First-principles data

LiBH4·H2O (P21/c) by r2SCAN+rVV10 => m*_e (∥ layers) 0.66 m0, electron DOS mass m_de 0.65 m0, electron effective density of states (Nc) at room temperature 1.3e+19 per cm³, energy separation between the two lowest conduction bands 0.47 eV, effective mass of a hole (m*_h) 9.0 m0, hole effective mass parallel to the layers 12 m0
Mo2SBr2 (Cmcm) by r2SCAN+rVV10 => m*_e (∥ layers) 0.94 m0, electron DOS mass m_de 2.6 m0, electron effective density of states (Nc) at room temperature 1e+20 per cm³, energy separation between the two lowest conduction bands 0.10 eV, effective mass of a hole (m*_h) 0.67 m0, hole effective mass parallel to the layers 0.45 m0
PbC12N4H10Cl2 (P-1) by r2SCAN+rVV10 => m*_e (∥ layers) 2.4 m0, electron DOS mass m_de 4.1 m0, electron effective density of states (Nc) at room temperature 2.1e+20 per cm³, energy separation between the two lowest conduction bands 1.00 eV, effective mass of a hole (m*_h) 3.8 m0, hole effective mass parallel to the layers 4.6 m0
C10H8Er2N4O14S (C2/c) by r2SCAN+rVV10 => m*_e (∥ layers) 6.0 m0, electron DOS mass m_de 12 m0, electron effective density of states (Nc) at room temperature 1e+21 per cm³, energy separation between the two lowest conduction bands 0.00 eV, effective mass of a hole (m*_h) 4.5 m0, hole effective mass parallel to the layers 3.1 m0
Pb2ZnO2I2 (C2/m) by r2SCAN+rVV10 => m*_e (∥ layers) 0.44 m0, electron DOS mass m_de 0.73 m0, electron effective density of states (Nc) at room temperature 1.6e+19 per cm³, energy separation between the two lowest conduction bands 0.62 eV, effective mass of a hole (m*_h) 1.1 m0, hole effective mass parallel to the layers 0.91 m0
AgHgBr2Cl (P21/m) by r2SCAN+rVV10 => m*_e (∥ layers) 0.32 m0, electron DOS mass m_de 0.34 m0, electron effective density of states (Nc) at room temperature 4.9e+18 per cm³, energy separation between the two lowest conduction bands 0.58 eV, effective mass of a hole (m*_h) 1.2 m0, hole effective mass parallel to the layers 1.0 m0
VOBr2 (Immm) by r2SCAN+U+rVV10 => m*_e (∥ layers) 0.31 m0, electron DOS mass m_de 1.0 m0, electron effective density of states (Nc) at room temperature 2.5e+19 per cm³, E(next same-spin CB) − E(lowest CB) 0.79 eV, E_CBM(opposite spin) − E_CBM 1.17 eV, effective mass of a hole (m*_h) 0.70 m0
Sn4SI6 (C2/m) by r2SCAN+rVV10 => m*_e (∥ layers) 0.40 m0, electron DOS mass m_de 0.62 m0, electron effective density of states (Nc) at room temperature 1.2e+19 per cm³, energy separation between the two lowest conduction bands 0.50 eV, effective mass of a hole (m*_h) 0.92 m0, hole effective mass parallel to the layers 0.85 m0
C8H8Ag2N6O7S (Cc) by r2SCAN+rVV10 => m*_e (∥ layers) 11 m0, electron DOS mass m_de 8.8 m0, electron effective density of states (Nc) at room temperature 6.5e+20 per cm³, energy separation between the two lowest conduction bands 0.00 eV, effective mass of a hole (m*_h) 41 m0, hole effective mass parallel to the layers 38 m0
C22H22CoN4O6 (P-1) by r2SCAN+rVV10 => m*_e (∥ layers) 5.6 m0, electron DOS mass m_de 7.7 m0, electron effective density of states (Nc) at room temperature 5.4e+20 per cm³, E(next same-spin CB) − E(lowest CB) 0.20 eV, E_CBM(opposite spin) − E_CBM 0.03 eV, effective mass of a hole (m*_h) 14 m0
RbHg5Br11 (C2/m) by r2SCAN+rVV10 => m*_e (∥ layers) 0.32 m0, electron DOS mass m_de 0.41 m0, electron effective density of states (Nc) at room temperature 6.5e+18 per cm³, energy separation between the two lowest conduction bands 0.92 eV, effective mass of a hole (m*_h) 4.1 m0, hole effective mass parallel to the layers 6.8 m0
Sn5(BF4)F9 (P21/c) by r2SCAN+rVV10 => m*_e (∥ layers) 4.0 m0, electron DOS mass m_de 6.5 m0, electron effective density of states (Nc) at room temperature 4.1e+20 per cm³, energy separation between the two lowest conduction bands 0.00 eV, effective mass of a hole (m*_h) 18 m0, hole effective mass parallel to the layers 29 m0